{"formula": "N2 U1 V1", "sg": "No. 62", "xc": "DFT (r2SCAN)", "elastic constant (C11) [GPa]": 431, "elastic constant (C12) [GPa]": 113, "elastic constant (C13) [GPa]": 163, "elastic constant (C22) [GPa]": 395, "elastic constant (C23) [GPa]": 115, "elastic constant (C33) [GPa]": 350}